Relaxed structures from a DFT study of interstitial C at the asymmetric 35.4° grain boundary (1 -4 1)/(-11 -4 5) (Σ27) in fcc Ir

They can include metastable forms and reference structures, such as a clean host or a free molecule. Learned potentials proposed many of the starting structures, and made any amorphous part.

The boundary with its guests taken out again (Ir198), relaxed in r2SCAN:
198
Lattice="8.1564 0 0.0044 2.7188 11.5349 0.0035 0.4324 -1.3541 30.6771" pbc="T T T"
Ir 10.22 9.292 0.25
Ir 4.759 9.307 0.275
Ir 7.482 9.307 0.264
Ir 6.118 4.789 0.619
Ir 3.405 4.806 0.673
Ir 8.825 4.811 0.665
Ir 2.021 0.312 1.109
Ir 4.753 0.328 1.13
Ir 7.481 0.32 1.152
Ir 3.408 7.395 1.64
Ir 6.118 7.369 1.626
Ir 8.834 7.389 1.591
Ir 2.027 2.864 2.006
Ir 4.769 2.864 1.985
Ir 7.451 2.865 1.981
Ir 6.099 9.924 2.523
Ir 8.879 9.91 2.498
Ir 3.427 9.955 2.558
Ir 2.012 5.433 2.904
Ir 4.784 5.445 2.917
Ir 7.468 5.457 2.912
Ir 3.343 0.949 3.384
Ir 6.129 0.958 3.395
Ir 0.689 0.956 3.465
Ir 2.03 8.001 3.9
Ir 7.486 8.025 3.908
Ir 4.776 8.029 3.973
Ir 3.424 3.518 4.184
Ir 8.75 3.514 4.193
Ir 6.11 3.514 4.277
Ir 7.495 10.593 4.62
Ir 10.229 10.595 4.778
Ir 4.742 10.66 4.946
Ir 3.401 6.081 5.046
Ir 8.828 6.083 5.176
Ir 6.156 6.11 5.275
Ir 4.711 1.656 5.516
Ir 7.478 1.646 5.663
Ir 1.95 3.915 6.226
Ir 6.104 8.621 6.237
Ir 3.2 8.474 6.279
Ir 4.849 4.123 6.55
Ir 7.471 4.193 6.525
Ir 8.771 9.677 6.684
Ir 1.815 1.345 6.791
Ir 6.678 11.192 6.922
Ir 9.068 7.303 7.433
Ir 3.11 5.849 7.501
Ir 4.473 10.275 7.726
Ir 7.679 0.246 7.823
Ir 5.423 1.782 8.005
Ir 6.758 6.276 8.225
Ir 3.138 3.225 8.323
Ir 9.053 4.807 8.46
Ir 4.584 7.778 8.565
Ir 10.407 9.252 8.744
Ir 8.165 10.751 8.964
Ir 3.154 0.727 9.122
Ir 0.882 2.158 9.211
Ir 6.802 3.727 9.275
Ir 4.559 5.203 9.515
Ir 2.237 6.739 9.734
Ir 8.099 8.18 9.795
Ir 5.898 9.678 9.994
Ir 0.893 -0.374 10.105
Ir 6.795 1.165 10.238
Ir 4.565 2.637 10.464
Ir 2.261 4.125 10.634
Ir 8.144 5.652 10.765
Ir 5.905 7.114 10.84
Ir 3.628 8.612 11.027
Ir 9.507 10.106 11.188
Ir 4.535 0.071 11.346
Ir 2.252 1.562 11.512
Ir 8.137 3.059 11.605
Ir 5.895 4.567 11.774
Ir 3.628 6.056 11.932
Ir 9.499 7.566 12.118
Ir 7.242 9.048 12.237
Ir 4.981 10.541 12.388
Ir 8.15 0.493 12.539
Ir 5.908 1.994 12.699
Ir 3.632 3.486 12.852
Ir 9.504 4.986 12.995
Ir 7.244 6.487 13.161
Ir 4.988 7.973 13.283
Ir 2.722 9.472 13.446
Ir 5.894 -0.569 13.609
Ir 3.617 0.933 13.753
Ir 1.338 2.429 13.894
Ir 7.255 3.922 14.074
Ir 4.988 5.406 14.196
Ir 2.71 6.912 14.336
Ir 8.608 8.411 14.525
Ir 6.343 9.899 14.664
Ir 1.356 -0.145 14.794
Ir 7.248 1.362 14.972
Ir 4.988 2.845 15.111
Ir 2.715 4.34 15.251
Ir 8.609 5.846 15.426
Ir 6.336 7.341 15.566
Ir 4.076 8.824 15.705
Ir 9.968 10.331 15.883
Ir 4.981 0.287 16.013
Ir 2.716 1.776 16.152
Ir 8.614 3.274 16.342
Ir 6.336 4.78 16.481
Ir 4.069 6.264 16.603
Ir 9.986 7.758 16.784
Ir 7.707 9.254 16.924
Ir 5.43 10.755 17.068
Ir 8.602 0.714 17.231
Ir 6.336 2.214 17.394
Ir 4.08 3.699 17.516
Ir 1.82 5.2 17.682
Ir 7.692 6.7 17.825
Ir 5.417 8.192 17.978
Ir 3.175 9.693 18.138
Ir 6.343 -0.355 18.289
Ir 4.082 1.138 18.441
Ir 1.825 2.62 18.559
Ir 7.696 4.131 18.745
Ir 5.429 5.619 18.903
Ir 3.187 7.128 19.072
Ir 9.072 8.624 19.166
Ir 6.789 10.115 19.331
Ir 1.817 0.08 19.49
Ir 7.696 1.575 19.65
Ir 5.419 3.072 19.838
Ir 3.18 4.534 19.912
Ir 9.063 6.061 20.043
Ir 6.759 7.549 20.213
Ir 4.529 9.021 20.439
Ir 10.431 10.56 20.572
Ir 5.427 0.508 20.683
Ir 3.225 2.006 20.882
Ir 9.087 3.447 20.943
Ir 6.765 4.983 21.162
Ir 4.522 6.459 21.402
Ir 10.442 8.028 21.466
Ir 8.171 9.459 21.555
Ir 3.159 -0.565 21.713
Ir 0.918 0.934 21.933
Ir 6.74 2.408 22.113
Ir 2.271 5.379 22.217
Ir 8.186 6.961 22.354
Ir 4.566 3.91 22.452
Ir 5.901 8.404 22.672
Ir 3.645 9.94 22.854
Ir 6.851 -0.089 22.951
Ir 2.256 2.883 23.245
Ir 8.214 4.337 23.176
Ir 4.646 -1.006 23.755
Ir 9.509 8.842 23.886
Ir 2.553 0.509 23.993
Ir 6.475 6.063 24.127
Ir 3.854 5.994 24.152
Ir 5.22 1.566 24.44
Ir 8.124 1.712 24.398
Ir 9.374 6.271 24.451
Ir 3.846 8.54 25.014
Ir 6.613 8.53 25.161
Ir 5.168 4.076 25.402
Ir 2.496 4.103 25.501
Ir 7.923 4.105 25.631
Ir 6.582 -0.473 25.731
Ir 1.095 -0.409 25.899
Ir 3.83 -0.407 26.057
Ir 5.214 6.672 26.401
Ir 2.574 6.673 26.484
Ir 7.9 6.669 26.493
Ir 6.548 2.157 26.704
Ir 3.838 2.162 26.769
Ir 9.294 2.185 26.777
Ir 10.635 9.23 27.212
Ir 5.195 9.228 27.283
Ir 7.982 9.237 27.293
Ir 3.856 4.729 27.765
Ir 6.54 4.742 27.76
Ir 9.312 4.753 27.773
Ir 7.898 0.231 28.119
Ir 2.445 0.276 28.179
Ir 5.226 0.262 28.154
Ir 3.873 7.321 28.697
Ir 6.556 7.322 28.692
Ir 9.298 7.322 28.671
Ir 7.916 2.791 29.037
Ir 2.49 2.797 29.086
Ir 5.206 2.818 29.051
Ir 3.843 9.866 29.526
Ir 6.571 9.858 29.548
Ir 9.304 9.875 29.568
Ir 2.499 5.375 30.012
Ir 7.92 5.381 30.004
Ir 5.206 5.398 30.058
Ir 1.104 0.894 30.428
Ir 3.842 0.879 30.414
Ir 6.566 0.879 30.402
